DFT results

When a two-dimensional structure of ordered Mo0.5W0.5S2 is calculated with LAK, the ionization energy is 6.06 eV.
When a two-dimensional structure of PbBrI is calculated with HSE06@PBE (remark: doubtful), the ionization energy is 7.21 eV.
When a two-dimensional structure of SnYSbTe4 is calculated with DFT (PBEsol) (remark: doubtful), the ionization energy is 5.83 eV.
We ran r2SCAN meta-GGA on a two-dimensional structure of ordered WSe1.5Te0.5 (remark: doubtful) and found that its ionization energy is 4.92 eV.
We ran HSE06 hybrid DFT on a two-dimensional structure of Bi2Te2Se and found that its ionization energy is 5.77 eV.
We ran DFT (PBE) on a sheet of WMoO6 (remark: doubtful) and found that its ionization energy is 8.38 eV.
When a two-dimensional structure of zinc chloride is calculated with r2SCAN+rVV10, the ionization energy is 8.16 eV.
When a two-dimensional structure of SbInSe2Te (+0.5% biaxial strain in its plane) is calculated with DFT (PBEsol) (remark: doubtful), the ionization energy is 5.16 eV.
When a sheet of GeS (on the lattice of GeSe) is calculated with HSE06 hybrid DFT, the ionization energy is 5.40 eV.
When a two-dimensional structure of Sn2Ge2SeTe3 (+0.8% biaxial strain in its plane) is calculated with rev-vdW-DF2 (remark: doubtful), the ionization energy is 4.19 eV.
We ran r2SCAN+rVV10 on a sheet of Bi5SbTe9 and found that its ionization energy is 5.42 eV.
When a two-dimensional structure of Sn3PbO4 is calculated with DFT (PBE) (remark: doubtful), the ionization energy is 5.40 eV.